DFT results

At the DFT-r2SCAN level, the (11-20) surface of ilmenite NaBiO3 (R-3) (8.4 Å film) shows an E_surf of 1.02 J m-2.
At the PBEsol+D3(BJ) level, the (111) surface of LaIn3 (Pm-3m) (10.9 Å film) (remark: doubtful: it includes the strain energy of another functional's geometry) shows an E_surf of 1.23 J m-2.
According to r2SCAN+D4, alpha-cadmium(II) sulfate (100) (16.4 Å slab) (remark: doubtful: it includes the strain energy of another functional's geometry) has an E_surf of 0.58 J m-2.
According to DFT-PBEsol, chalcopyrite MgSnAs2 (110) (I-42d, tetragonal) (10.8 Å slab) has an E_surf of 0.63 J m-2.
According to PET-OMAD-S (machine-learned potential), the (11-20) surface of wurtzite GaAs (P63mc) (8.0 Å film) has an E_surf of 0.58 J m-2. As measured, GaAs (F-43m) has a surface energy of 0.87 J/m² ((110) face, fracture energy, fracture experiments).
According to DFT (LDA), WC-type niobium(III) nitride (11-20) (5.9 Å slab) (remark: doubtful: it includes the strain energy of another functional's geometry) has an E_surf of 3.26 J m-2.
At the EAM (force field) level, ZrTi2 (11-20) (P-6m2, hexagonal) (4.7 Å slab) shows an E_surf of 1.29 J m-2.
According to PET-MAD-S 1.6 (machine-learned potential), W2Mo (110) (Cmme, orthorhombic) (5.1 Å slab) has an E_surf of 3.49 J m-2.
At the DFT-PBE level, TaNbAsP (010) (Imm2, orthorhombic) (6.8 Å slab) (remark: doubtful: it includes the strain energy of another functional's geometry) shows an E_surf of 2.40 J m-2.
At the DFT-PBE level, the (010) surface of Na2ZnGeO4 (C2/m) (6.1 Å film) shows an E_surf of 0.48 J m-2.
According to DFT-r2SCAN, NiAs-type nickel bismuthide (10-10) (10.7 Å slab) (remark: doubtful: it includes the strain energy of another functional's geometry) has an E_surf of 0.74 J m-2.
According to rev-vdW-DF2, the (11-20) surface of PdNiSi4 (R-3m) (3.9 Å film) (remark: doubtful: it includes the strain energy of another functional's geometry) has an E_surf of 1.20 J m-2.
According to DFT-PBE, MgZn3S3Se (11-20) (R3m, rhombohedral) (3.9 Å slab) has an E_surf of 0.31 J m-2.
According to SevenNet-l3i5 (machine-learned potential), the (100) surface of HfTiGe2Si2 (C2) (8.8 Å film) has an E_surf of 1.33 J m-2.
At the RPBE+D3 level, Cu2InAlO4 (11-20) (R-3m, rhombohedral) (4.6 Å slab) (remark: doubtful: it includes the strain energy of another functional's geometry) shows an E_surf of 1.12 J m-2.
According to DFT-PBEsol, the (0001) surface of hcp Tc (P63/mmc) (13.2 Å film) has an E_surf of 2.57 J m-2.